Calculated properties

Q: What does r2SCAN+rVV10 give for C₁₄H₂₀Cl₂N₂Na₂O₇S₂ (space group C2)?
A: The modulus of elasticity in shear is 8.7 GPa, the Young's modulus E is 22.4 GPa, the ν is 0.28, the density ρ is 1.72 g/cm³, the bulk modulus (K) is 16.9 GPa and the Ranganathan–Ostoja-Starzewski anisotropy index is 0.72.

Q: What does r2SCAN+rVV10 give for SrLaAsTe (space group R3m)?
A: The modulus of elasticity in shear is 31.5 GPa, the Young's modulus E is 78.2 GPa, the ν is 0.24, the density ρ is 5.39 g/cm³, the bulk modulus (K) is 50.2 GPa and the Ranganathan–Ostoja-Starzewski anisotropy index is 0.72.

Q: What does DFT-r2SCAN give for Sc₂MgAg₂ (space group P4/mbm)?
A: The modulus of elasticity in shear is 21.2 GPa, the Young's modulus E is 58.1 GPa, the ν is 0.37, the density ρ is 5.24 g/cm³, the bulk modulus (K) is 74.9 GPa and the Ranganathan–Ostoja-Starzewski anisotropy index is 0.12.

Task: estimate the DFT-r2SCAN result for MoIrSi (space group Pnma).
Answer: modulus of elasticity in shear 136 GPa, Young's modulus E 350 GPa, ν 0.29, density ρ 12.4 g/cm³, bulk modulus (K) 273 GPa and Ranganathan–Ostoja-Starzewski anisotropy index 0.19